DFT results

Compound & Symmetry & Theory & Result \\
\hline
trigonal HfMoCN & P3m1, trigonal & r2SCAN & lattice constant a 3.116 Å; lattice constant c 5.512 Å; density 10.77 g/cm³; mean distance to the nearest neighbour 2.194 Å; shortest distance from N to its first shell of neighbours 2.208 Å; longest distance from N to its first shell of neighbours 2.352 Å \\
cubic Cs₂KScI₆ & Fm-3m & PET-OMat-S (machine-learned potential) & volume 49.7 Å³ per atom \\